Computed values

Ge1 Mg1 Sr1(001) slab (Pnma, #62), Sr termination above Ge, from the bulk band edges
functional: HSE
electron affinity χ: 1.8 eV

Cu1 Dy3 Ge1 S7(10-10) slab (P63, #173), a half layer of Cu termination above 2 S, from the bulk band edges
functional: HSE
remark: 4f levels left out
electron affinity χ: 3.3 eV

Bi10 O24 Se3 (C2, #5), Pb_Bi defect, crystallographic site 4c, frac. coords. [0.24, 0.5, 0.82]
functional: r2SCAN with HSE06 band edges
remark: further charges may be stable
number of singly occupied orbitals in the +2 charge state: 1
number of singly occupied orbitals in the -1 charge state: 0.00

V3Mo3Sb2 (R32), (11-20) surface, ending in 2 V over VMo and, on the other side, ending in 2 Sb over 2 Mo
functional: r²SCAN
mean surface energy γ: 2.18 J m-2
tensile surface stress averaged over both faces and all in-plane directions: 3.9 N/m

rhombohedral BaTiO3, V_O defect
functional: r2SCAN with HSE06 band edges
remark: further charges may be stable
number of singly occupied orbitals in the +2 charge state: 0.00
number of singly occupied orbitals in the +1 charge state: 1

La1 Lu1 O3 (Pnma, #62), lanthanum diffusion via vacancies, ion charge: 3, path: the easiest
functional: r2SCAN on a learned potential's paths
migration barrier: 3.23 eV

CuBO2 (I-42d), Ni on Cu's site
functional: HSE
(0/+1) CTL above the VBM: 0.96 eV
donor ionization energy (0/+1): 1.94 eV

monoclinic HfO2 (P21/c, #14), (N_O + H_i) complex
functional: r²SCAN
metastable (+3/+4) CTL above the VBM: 0.17 eV
metastable (+2/+3) CTL above the VBM: 0.10 eV
metastable (+1/+2) CTL above the VBM: 0.99 eV
metastable (0/+1) CTL above the VBM: 0.54 eV
metastable (-2/-1) CTL above the VBM: 2.64 eV

LaTiSbO6 (P312), (11-20) surface, ending in 2 O over O
functional: r²SCAN
surface formation energy: 1.2 J m-2

S2 Zr1(0001) slab (R-3m, #166), S termination above Zr, S and S
functional: r2SCAN+rVV10
surface formation energy: 0.1 J m-2

Hf1 O4 Zr1 (Pc, #7), interstitial germanium (Ge_i) diffusion, ordered ferroelectric, q=0
functional: r²SCAN
energy barrier for migration along [0 0 1]: 1.39 eV
(0 1 0) in-plane migration barrier (upper bound): 1.52 eV
upper bound on the 3D migration barrier: 1.96 eV

Cd1 Mg1 O2 (R3m, #160), In_Cd defect, optimal growth conditions for forming the defect
functional: r2SCAN with HSE06 band edges
formation energy in the +1 charge state with the Fermi level at the valence band maximum: -2.18 eV
formation energy in the 0 charge state with the Fermi level at the valence band maximum: -0.07 eV

KDy(SO4)2·H2O (P21/c), (010) surface, ending in OH over OH and O
functional: r²SCAN
remark: 4f levels left out
computed surface gap: 5.87 eV

BaMnP2O7 (P-1), (01-1) surface, ending in O over O and Ba
functional: r2SCAN+U
energy of occupied surface states above the valence band maximum: 0.59 eV
unoccupied surface-state position below the conduction band edge: 0.15 eV
direction-averaged surface stress (tensile positive): -0.4 N/m

vacancy-ordered double perovskite Rb2PdI6(111) slab, RbI3 termination above Pd
functional: r2SCAN+rVV10
surface formation energy: 0.2 J m-2

beta-Ga2O3 (C2/m, #12), (Fe_Ga + Li_Ga) complex
functional: HSE
(-2/-1) CTL above the VBM: 1.80 eV
(-2/-1) CTL below the CBM: 2.39 eV

Ba1 O5 Ti2(100) slab (C2/m, #12), O termination above Ba, from the bulk band edges
functional: HSE
electron affinity χ: 3.5 eV

InDyO3 (Ia-3, #206), random-alloy phase
functional: r²SCAN
heat of formation: -2.8 eV atom⁻¹

C2H8Br3CuNO (P-1), (011) surface, ending in Cu over OH
functional: r2SCAN+rVV10
local magnetic moment of the topmost Cu atoms: 0.46 μB

RbBe2P3O10 (C2/c), Al on Be's site
functional: r2SCAN with HSE06 band edges
(-1/+1) CTL above the VBM: 5.34 eV
(-1/+1) CTL below the CBM: 2.26 eV

Ga1 La1 O4 Sr1 (I4mm, #107), V_O defect, 4b (0, 0.5, 0.15)
functional: r2SCAN with HSE06 band edges
remark: further charges may be stable
PL band width W(300 K) for hole capture by the +1 state: 0.63 eV

O4 Sr1 Y2(130) slab (Cmcm, #63), SrO termination above 2 O
functional: r²SCAN
energy of occupied surface states above the valence band maximum: 0.38 eV
direction-averaged surface stress (tensile positive): 1.9 N/m

PbFCl-type NdOCl, V_Nd defect
functional: r2SCAN with HSE06 band edges
zero-phonon line energy E_ZPL for capture of an electron by the defect with charge -2: 3.90 eV
relaxation energy E_rel (electron capture, initial charge -2): 1.13 eV
average vibrational quantum for electron capture by a centre of charge -2: 35 meV
lower limit on the Huang–Rhys factor for electron capture by a center of charge -2: 32.5
classical CC-diagram barrier to nonradiative electron trapping by a defect of charge -2: 1.70 eV
peak emission energy E_em for electron capture at charge -2 (if radiative): 2.77 eV

Zr0.75Hf0.25O2 (P21/c, #14), random-alloy phase
functional: HSE
energy gap E_g from the VBM to the CB valley at k ≈ (0.45, 0, 0.14): 5.28 eV

rock-salt HgSe, neutral V_Se defect, Se-rich
functional: r²SCAN
remark: Another defect let the crystal relax to a form that is 8 meV per atom lower, so the crystal may be unstable, though in a metal so small a gain may come from the sampling of k-points
formation energy without structural relaxation: 0.60 eV

Ruddlesden–Popper BaLa2In2O7, La_In defect
functional: r2SCAN with HSE06 band edges
luminescence band width at 300 K for capture of an electron by the defect with charge +1: 0.63 eV

Fe4 Sc1 Si2(110) slab (Pnnm, #58), Fe termination above Fe and FeSi
functional: r²SCAN
workfunction: 3.9 eV

CeCo2Si2 (I4/mmm), (001) surface, ending in Si over 2 Co
functional: r²SCAN
workfunction: 4.8 eV

Mg2PtZn3 (R-3m), (0001) surface, ending in half a plane of Zn over Mg
functional: r²SCAN
workfunction: 4.1 eV

chalcopyrite CdSnP2 (I-42d, #122), electron self-trapping
functional: r2SCAN+rVV10
remark: no self-trapped carrier was found
energy gain of the trapped state over the delocalized state: 0.00 eV

K2 Te3(201) slab (Pnma, #62), 2 Te termination above Te, from the bulk band edges
functional: HSE
electron affinity χ: 3.4 eV

Al2 Ni6 Y3 (Im-3m, #229), neutral V_Y defect, Y-rich
functional: r²SCAN
formation energy without structural relaxation: 3.49 eV